SrLaAgSi3 (space group #69) was studied in r²SCAN, where its superconducting gap equals 0.36 meV, its gap spread equals 52 %, its London penetration depth equals 86 nm, its coherence length equals 150 nm, its Sommerfeld coefficient with phonon enhancement equals 11 mJ/(K² mol of formula units) and its states of both spins at Fermi level equals 0.48 per eV per atom. Within PBEsol with spin–orbit coupling, SrPtIn6 (space group #123) is found to have a superconducting gap of 0.017 meV, a London penetration depth of 49 nm, a coherence length of 7600 nm, a Sommerfeld coefficient with phonon enhancement of 8.2 mJ/(K² mol of formula units), a states of both spins at Fermi level of 0.31 per eV per atom and a plasma energy of 4.7 eV.